DFT results

| Formula | Space group | System | Method | Remark | Formation energy per atom [eV per atom] | expt. |
|---|---|---|---|---|---|---|
| 2H-niobium disulfide | - | - | MACE-MPA-0 (machine-learned potential) | doubtful: it includes the strain energy of another functional's geometry | -1.00 | NbS2 (phase not stated): formation enthalpy -356 kJ/mol (298.15 K) |
| Al3InP2As2 | Pm | - | PW91 | doubtful: it includes the strain energy of another functional's geometry | -0.49 | - |
| Fe2P-type dinickel phosphide | - | - | r2SCAN | doubtful: it includes the strain energy of another functional's geometry | -0.50 | formation enthalpy -44 kcal/mol, or -0.636 eV/atom (298 K) |
| TaFeP | Pnma, No. 62 | - | MACE-MPA-0 (machine-learned potential) | - | -0.84 | - |
| MoReS4 | Pmma, No. 51 | - | rev-vdW-DF2 | - | -0.80 | - |
| Ga2Al3Sb5 | Imm2 | - | LAK | doubtful: it includes the strain energy of another functional's geometry | -0.25 | - |
| Hg2ZnSeTe2 | I-4m2, No. 119 | - | PBE | - | -0.27 | - |
| Sn5Si3Ge2 | R3m | - | AM05+SOC | doubtful: it includes the strain energy of another functional's geometry | 0.17 | - |
| Pb3Sn2Se5 | C2/m | - | LAK | doubtful: it includes the strain energy of another functional's geometry | -0.51 | - |
| In3NPAs | Imm2 | - | revTPSS | doubtful: it includes the strain energy of another functional's geometry | 0.06 | - |
| Pb3S2Se | P-3m1, No. 164 | - | PBE | doubtful: it includes the strain energy of another functional's geometry | -0.54 | - |
| rock-salt BaS | Fm-3m | - | PET-MAD-S 1.6 (machine-learned potential) | - | -2.48 | formation enthalpy -460 kJ/mol (298 K) |
| ZrTi2N3 | Immm | - | PBEsol | - | -1.91 | - |
| In2NAs | R3m, No. 160 | - | PBEsol | - | 0.14 | - |
| YSc3AlN5 | Imm2, No. 44 | - | PBE | - | -1.62 | - |
| Li3AgBe4P4 | I4mm, No. 107 | - | PBE | - | -0.47 | - |
| SnGeBi4Te8 | C2/m, No. 12 | isolated sheet, 1L | PET-OMAD-S (machine-learned potential) | doubtful: it includes the strain energy of another functional's geometry | -0.19 | - |
| KAgSiO3 | C2/c, No. 15 | - | PBEsol | - | -1.82 | - |
| TiSnS2Se2 | Pm, No. 6 | isolated sheet, 1L | PBE+D3(BJ) | - | -0.70 | - |
| KIn4 | I4/mmm, No. 139 | - | LDA | doubtful: it includes the strain energy of another functional's geometry | -0.15 | - |
| inverse perovskite La3InN | - | - | PBEsol | - | -0.94 | - |
| MgZnSiO4 | Imma, No. 74 | - | MACE-MPA-0 (machine-learned potential) | - | -2.48 | - |
| B3 beryllium sulfide | - | - | SCAN | doubtful: it includes the strain energy of another functional's geometry | -1.29 | formation enthalpy -56 kcal/mol, or -1.21 eV/atom (zincblende, 298.15 K, solution calorimetry) |
| EuZn2P2 | P-3m1, No. 164 | - | MACE-MPA-0 (machine-learned potential) | - | -0.75 | - |